At the DFT (LDA) level, a (110) slab of Zn4CoHf5 (No. 123) (thickness t = 4.6 Å) shows a calculated E_g of 0.00 eV. According to DFT (LDA), a (100) slab of Ga5N2P2As (No. 44) (thickness t = 3.6 Å) has a calculated E_g of 0.41 eV. According to DFT-r2SCAN, VTi3N4 (No. 221) has a calculated E_g of 0.00 eV. According to PBEsol0, Al5As4P (I-4) has a calculated E_g of 2.76 eV. According to DFT-HSE06, a (110) slab of RuTaO4 (No. 109) (thickness t = 9.6 Å) has a calculated E_g of 1.13 eV. At the rVV10 level, a 2D slab of CeH2P2O6 (No. 164) (number of layers: 3) shows a calculated E_g of 1.31 eV. According to optPBE-vdW, a (110) slab of AgTeSe4 (No. 13) (thickness t = 7.9 Å) has a calculated E_g of 0.00 eV. At the HISS level, a (11-20) slab of AlAg3 (No. 187) (thickness t = 7.2 Å) shows a calculated E_g of 0.00 eV. At the DFT (LDA) level, CdBr2 (No. 186) shows a calculated E_g of 2.58 eV. In experiments on CdBr2 (R-3m), the band gap is 4.47 eV. According to DFT-HSE06, a (001) slab of PaCs2F7 (No. 15) (thickness t = 3.5 Å) has a calculated E_g of 6.75 eV. At the vdW-DF3-opt2 level, a (110)-oriented slab of In2Sc3Mg (approximately 8 Å thick, with Ga on the outermost In sites) shows a calculated E_g of 0.00 eV. At the PBEsol+DMFT level, a (11-20) slab of AlAgCo2 (No. 187) (thickness t = 4.0 Å) shows a calculated E_g of 0.00 eV. According to HISS+SOC, a (001) slab of TlCO2H (No. 52) (thickness t = 5.8 Å) has a calculated E_g of 4.26 eV. At the SCAN+rVV10 level, the (100) surface of SrCa2Zn2 (Cmmm) (8.8 Å film) shows a calculated E_g of 0.00 eV. According to DFT-HSE06, Pt3Rh2 (No. 139) has a calculated E_g of 0.00 eV. At the DFT-PBEsol level, a (110)-oriented slab of ZnRhHf2 (approximately 9 Å thick, with Cu on the outermost Rh sites) shows a calculated E_g of 0.00 eV.